First-principles data

Task: estimate the r²SCAN with HSE06's shift result for amorphous Si90Ca10 oxide (remark: a learned potential made the glass).
Answer: calculated E_Tauc 7.21 eV and refractive index (633 nm) 1.497

Task: estimate the r²SCAN with HSE06's shift result for amorphous Si62B26Li12 oxide (remark: a learned potential made the glass).
Answer: calculated E_Tauc 7.61 eV and refractive index (633 nm) 1.512

Q: What does r²SCAN with HSE06's shift give for amorphous Si-B-P-O (cation ratio Si:B:P = 50:37:13) (remark: a learned potential made the glass)?
A: The calculated E_Tauc is 7.94 eV and the refractive index (633 nm) is 1.469.

Task: estimate the r²SCAN with HSE06's shift result for amorphous La59Hf31Pb5Te5 oxide (remark: a learned potential made the glass).
Answer: calculated E_Tauc 4.09 eV and refractive index (633 nm) 2.087

Q: What does r²SCAN with HSE06's shift give for amorphous La-Ta-Hf-Bi-O (cation ratio La:Ta:Hf:Bi = 50:19:17:14) (remark: a learned potential made the glass)?
A: The calculated E_Tauc is 4.13 eV and the refractive index (633 nm) is 2.132.

Task: estimate the r²SCAN with HSE06's shift result for amorphous Si-Zn-P-O (cation ratio Si:Zn:P = 62:22:16) (remark: a learned potential made the glass).
Answer: calculated E_Tauc 5.37 eV and refractive index (633 nm) 1.519

Task: estimate the r²SCAN with HSE06's shift result for amorphous Si-Ta-O (cation ratio Si:Ta = 50:50) (remark: a learned potential made the glass).
Answer: calculated E_Tauc 5.07 eV and refractive index (633 nm) 1.780

Task: estimate the r²SCAN with HSE06's shift result for amorphous Al22.8Si17.2O43.3N16.8 (remark: a learned potential made the glass).
Answer: calculated E_Tauc 5.32 eV and refractive index (633 nm) 1.743

Q: What does r²SCAN with HSE06's shift give for amorphous Zr-Bi-Pb-Ti-O (cation ratio Zr:Bi:Pb:Ti = 50:25:15:10) (remark: a learned potential made the glass)?
A: The calculated E_Tauc is 3.47 eV and the refractive index (633 nm) is 2.315.

Q: What does r²SCAN with HSE06's shift give for amorphous Zn-W-Sn-In-O (cation ratio Zn:W:Sn:In = 60:20:11:9) (remark: a learned potential made the glass)?
A: The calculated E_Tauc is 3.33 eV and the refractive index (633 nm) is 2.015.

Task: estimate the r²SCAN with HSE06's shift result for amorphous Bi-Pb-Zn-O (cation ratio Bi:Pb:Zn = 63:24:13) (remark: a learned potential made the glass).
Answer: calculated E_Tauc 2.91 eV and refractive index (633 nm) 2.386

Q: What does r²SCAN with HSE06's shift give for amorphous tin-germanium-tellurium-selenium (15 at.% Sn, 35 at.% Ge, 35 at.% Te and 15 at.% Se) (remark: a learned potential made the glass; this method failed a lab check: Tauc gap, between like materials)?
A: The calculated E_Tauc is 0.528 eV.

Q: What does r²SCAN with HSE06's shift give for amorphous Zn-Ge-W-In-O (cation ratio Zn:Ge:W:In = 42:30:20:8) (remark: a learned potential made the glass)?
A: The calculated E_Tauc is 4.07 eV and the refractive index (633 nm) is 1.907.

Task: estimate the r²SCAN with HSE06's shift result for amorphous germanium-tellurium-sulfur (9 at.% Ge, 41 at.% Te and 50 at.% S) (remark: a learned potential made the glass; this method failed a lab check: Tauc gap, between like materials).
Answer: calculated E_Tauc 0.930 eV

Q: What does r²SCAN with HSE06's shift give for amorphous Si26.8B8.5O61.5N3.2 (remark: a learned potential made the glass)?
A: The calculated E_Tauc is 7.15 eV and the refractive index (633 nm) is 1.500.

Q: What does r²SCAN with HSE06's shift give for amorphous Ga-Ge-W-Zn-O (cation ratio Ga:Ge:W:Zn = 30:30:20:20) (remark: a learned potential made the glass)?
A: The calculated E_Tauc is 4.24 eV and the refractive index (633 nm) is 1.826.

Task: estimate the r²SCAN with HSE06's shift result for amorphous Si-Al-O (cation ratio Si:Al = 65:35) (remark: a learned potential made the glass).
Answer: calculated E_Tauc 6.47 eV and refractive index (633 nm) 1.509

Task: estimate the r²SCAN with HSE06's shift result for amorphous germanium-arsenic-antimony-tellurium (7 at.% Ge, 7 at.% As, 23 at.% Sb and 63 at.% Te) (remark: a learned potential made the glass; this method failed a lab check: Tauc gap, between like materials).
Answer: calculated E_Tauc 0.675 eV

Q: What does r²SCAN with HSE06's shift give for amorphous Si oxynitride with 15% N (remark: a learned potential made the glass)?
A: The calculated E_Tauc is 6.74 eV and the refractive index (633 nm) is 1.565.

Q: What does r²SCAN with HSE06's shift give for amorphous Si27.9Al11.4O36.4N24.3 (remark: a learned potential made the glass)?
A: The calculated E_Tauc is 5.28 eV and the refractive index (633 nm) is 1.743.

Task: estimate the r²SCAN with HSE06's shift result for amorphous silver-germanium-tellurium-selenium (10 at.% Ag, 26 at.% Ge, 27 at.% Te and 37 at.% Se) (remark: a learned potential made the glass; this method failed a lab check: Tauc gap, between like materials).
Answer: calculated E_Tauc 0.827 eV

Q: What does r²SCAN with HSE06's shift give for amorphous Hf70Zr19Nb11 oxide (remark: a learned potential made the glass)?
A: The calculated E_Tauc is 4.58 eV and the refractive index (633 nm) is 2.149.

Task: estimate the r²SCAN with HSE06's shift result for amorphous Nb-La-Hf-O (cation ratio Nb:La:Hf = 50:27:23) (remark: a learned potential made the glass).
Answer: calculated E_Tauc 4.52 eV and refractive index (633 nm) 2.092

Q: What does r²SCAN with HSE06's shift give for amorphous Si21.5B16.9O48N13.6 (remark: a learned potential made the glass)?
A: The calculated E_Tauc is 6.23 eV and the refractive index (633 nm) is 1.540.